First-principles data

When SrCaAuN (Cmcm, #63) is calculated with r2SCAN, the volume per atom is 21.7 Å³/atom.
We ran LDA on Ga2Al2N3P (R3m, #160) ((0001) plane strained biaxially by -0.5%) and found that its near-Fermi-level density of states (DOS, window half-width ≈ 0.2 eV) is 0.099 states/eV per atom.
We ran AM05 on MoPd3 (R-3m, #166) and found that its volume per atom is 14.6 Å³/atom.
When B2 VRu (starting from the CsCl-type structure) is calculated with PET-OMat-S (machine-learned potential), the heat of formation is -0.22 eV atom⁻¹.
We ran LDA on B2 RhGa and found that its near-Fermi-level density of states (DOS, window half-width ≈ 0.2 eV) is 0.420 states/eV per atom and its Fermi-surface average of vF is 4.462 10⁵ m/s.
We ran r2SCAN on SnGe5SeTe5 (Cm, #8) (uniaxial strain ∥ [001]: +1.5%) and found that its mh* (harmonic average over directions) is 0.305 mₑ, its energy difference ΔE with respect to the unstrained lattice is 1.066 meV per atom and its longitudinal stress in uniaxial tension (+) or compression (−) is 0.795 GPa.
When face-centered cubic Ar is calculated with rVV10 (remark: doubtful), the mh* (harmonic average over directions) is 2.315 mₑ.
We ran PBEsol+DMFT on Ca2RuBiO6 (C2/m) and found that its largest persistent d-electron local moment in the paramagnet is 2.438 Bohr magnetons and its maximum instantaneous local moment of a d shell is 2.740 Bohr magnetons.
We ran r2SCAN+D3(BJ) on Nb2WMoSe8 (Pmm2, #25) (uniaxial strain ∥ [100]: +2.25%) and found that its near-Fermi-level density of states (DOS, window half-width ≈ 0.4 eV) is 0.398 states/eV per atom, its energy difference ΔE with respect to the unstrained lattice is 4.467 meV per atom and its longitudinal stress in uniaxial tension (+) or compression (−) is 3.173 GPa.
We ran PBEsol on Cs2TaCl4I2 (I4/mmm) and found that its heat of formation is -1.52 eV atom⁻¹.
We ran PBEsol on SnSi7 (P-4m2) (remark: without LO-TO splitting) and found that its maximum zone-center phonon frequency (no LO-TO splitting) is 485 cm^-1.
We ran LDA on AgMnBi (P4/nmm) and found that its total magnetic moment per atom is 0.00 μB per atom.
We ran r2SCAN on Ge4Sn2Te3Se3 (C2/m, #12) (remark: doubtful: the gap is so narrow that the bands may be inverted) and found that its mh* (harmonic average over directions) is 0.056 mₑ.
When TaMoSi2C4 (P3m1, #156) is calculated with PBEsol+DMFT, the largest persistent d-electron local moment in the paramagnet is 0.244 Bohr magnetons, the maximum instantaneous local moment of a d shell is 1.751 Bohr magnetons and the quasiparticle mass enhancement is 1.119.
We ran rVV10 on C28H26Pb2 (P-1, #2) and found that its Hill-averaged shear modulus GH is 5.57 GPa, its isotropic Young's modulus in the Voigt–Reuss–Hill (VRH) scheme is 14.49 GPa and its νH is 0.300.
When Na2CdZnF6 (Fm-3m, #225) is calculated with r2SCAN, the heat of formation is -2.59 eV atom⁻¹.
When NbRh2Cu3Al2 (P3m1) is calculated with rSCAN (remark: doubtful: it includes the strain energy of another functional's geometry), the heat of formation is -0.28 eV atom⁻¹.
When Mo3S4Se2 (Cm) is calculated with evGW0@PBEsol, the computed Eg is 1.28 eV.
When Zn2HgS2Te (I-4m2, #119) (P = 6 GPa) is calculated with DD-r2SCANH, the computed Eg is 1.58 eV.
We ran SevenNet-0 (machine-learned potential) on Y3CoZn2 (P4/mmm, #123) and found that its volume per atom is 21.5 Å³/atom.
We ran vdW-DF2 on MnRh2In4 (P4/mmm, #123) and found that its total magnetic moment per atom is 0.00 μB per atom.
We ran PET-OMat-S (machine-learned potential) on TiNi6Si (P4/mmm, #123) and found that its volume per atom is 11.2 Å³/atom.
When VMoS2Se2 (R3m, #160) (-2.4% equibiaxial strain in (0001), other strain components zero) is calculated with r2SCAN+D3(BJ), the near-Fermi-level density of states (DOS, window half-width ≈ 0.2 eV) is 0.131 states/eV per atom, the electron spin polarization in an energy window around EF is -59.16 %, the maximum local spin moment is 0.961 Bohr magnetons, the energy difference ΔE with respect to the unstrained lattice is 17.41 meV per atom and the average in-plane stress (tensile positive) is -6.332 GPa.
When ScBiO4 (Cmmm, #65) (P = 6 GPa) is calculated with HSE06, the computed Eg is 2.15 eV.